Computed values

[r2SCAN] Pt3PdSi2 [Amm2], neutral Si-on-Pd antisite (site 1 of 2), 36-atom cell: DOS near E_F (about ±0.4 eV) = 0.198 states/eV per atom
[PBEsol+D3] In2Ga2Se3S, ultrathin sheet (remark: doubtful: it includes the strain energy of another functional's geometry): mixing enthalpy ΔH_mix with respect to InGaS2 and InGaSe2 in the same 2D structure = 10.18 meV/atom
[r2SCAN] rhombohedral YSc2Ga2N5 [No. 166], neutral H interstitial (H_i), 30-atom supercell, elemental reference states: formation energy = 1.24 eV
[PBE] L10 MnGa(101) surface [No. 123], slab thickness = 6.5 Å: mean nearest-neighbour distance = 2.631 Å, geometric slab thickness excluding atomic radii = 4.744 Å, minimum nearest-neighbour distance = 2.614 Å